Calculated properties

Calculations on trigonal TiTa3Mn8 (P3m1) with r²SCAN (remark: doubtful) yield an average DOS within approximately ±0.4 eV of the Fermi level of 0.851 states/eV per atom, a spin polarization near the Fermi level of 18.27 % and a maximum spin magnetic moment on a single atom of 2.305 Bohr magnetons.
Calculations on IrRh2Co5 (C2221) with r²SCAN yield a formation energy per atom of 0.0 eV atom⁻¹.
Calculations on Zn substituting for Ga (site 1 of 6) in InGa6P7 (R3m) (1 in 18) with HSE06 yield a theoretical E_gap (HOMO-LUMO) of 0.000 eV.
With evGW0@PBEsol, we obtain for rock salt KBr (001) (13.1 Å thick layer) (remark: doubtful) a theoretical lowest direct band-gap energy E_dir of 7.598 eV. As measured, bulk KBr (Fm-3m) has a band gap of 7.6 eV.
With HSE06, we obtain for cubic BAs (F-43m) a theoretical largest energy gap near the Fermi level of 1.859 eV and a theoretical E_gap (HOMO-LUMO) of 1.859 eV. In the lab, it shows a band gap of 1.81 eV (cubic).
Calculations on trigonal Ni2AgIn2 (P3m1) with HSE06 yield a theoretical electronic band gap of 0.0 eV.
Calculations on tetragonal Ti2Pt2In (100) (P4/mbm) (11.0 Å thick layer) with GGA-PBEsol yield an electron work function of 4.2 eV.
Calculations on a substitutional Sc impurity at the Nb site (14-fold site) in trigonal Nb4W2Mo3 (P-3m1) (1-in-16 replacement) with GGA-PBEsol (remark: doubtful: the average over energy may be far from the value at the Fermi level itself, and can even change the other way) yield an average DOS within approximately ±0.4 eV of the Fermi level of 0.655 states/eV per atom.